## NiVO4 [C2/m]
r2SCAN+U results
shear modulus: 56 GPa
E: 147 GPa

## olivine-type Mg2SiS4 [Pnma, #62]
DD-r2SCANH results
theoretical bandgap energy: 4.83 eV